Calculated properties

SnPtS4 (space group No. 74); PBEsol; lattice constant a 7.106 Å; lattice constant b 7.311 Å; lattice constant c 10.10 Å; density 5.595 g/cm³; mean distance to the nearest neighbour 2.411 Å; shortest distance between two atoms 2.381 Å
Ni3Sn3Bi (space group No. 8), (010) surface plane, 6.1 Å slab; PBEsol; work function 4.44 eV
Hf8AlGa3 (space group P422); SevenNet-l3i5 (machine-learned potential); formation energy -0.38 eV per atom
alpha-tungsten monoboride, (110) surface plane, 4.4 Å slab; PBE; mean distance to the nearest neighbour 2.046 Å; distance between the film's outermost nuclei 2.755 Å; shortest distance between two atoms 1.801 Å
Y2ScInN4 (space group No. 12), (010) surface plane, 5.0 Å slab; PBEsol; ionization energy 3.40 eV
rhodium ditelluride (space group No. 58), (100) surface plane, 5.4 Å slab; PBEsol; surface energy 1.12 J/m²
FePtNi2 (space group P-6m2), (11-20) surface, 7.9 Å film; EAM (force field); surface energy 2.23 J/m²
PbFCl-type SrFCl, O incorporated on the F sublattice, 12.5% O-doped; vdW-DF-C09; net spin moment of the cell 1 μB; largest spin moment on one atom 0.756 μB
HfSnSe3Te (space group Cm), sheet, 1 layer; LDA (remark: doubtful: it includes the strain energy of another functional's geometry); formation energy -0.64 eV per atom
Bi2Sb2Se3Te2S (space group No. 6); PBE+D3(BJ); density 6.934 g/cm³; mean distance to the nearest neighbour 2.909 Å; lattice constant a 7.177 Å; lattice constant b 4.140 Å; lattice constant c 9.853 Å; β of the conventional cell 104.1 °
rock salt gadolinium nitride, (110) surface plane, 5.2 Å slab; PET-OMat-S (machine-learned potential); surface energy 1.94 J/m²
Sn2GeCSi4O16 (space group C2); LDA (remark: doubtful: it includes the strain energy of another functional's geometry); energy of mixing from SnGeSi2O8 and SnCSi2O8 in the C2 structure 1.433 meV/atom
Ru2ZnGe (space group P4/mmm); PBEsol; density of states within about 0.4 eV of the Fermi level 0.884 states/eV per atom
Li3Cl2I (space group I4/mmm); PBEsol (remark: without LO-TO splitting); highest zone-center phonon 355 cm⁻¹
SrBi2O6 (space group No. 162); PBEsol+D3(BJ); formation energy -1.40 eV per atom
clinopyroxene MgGeO3 (space group C2/c), (001) surface, 10.2 Å film; rigid-ion Morse (force field); surface energy 1.43 J/m²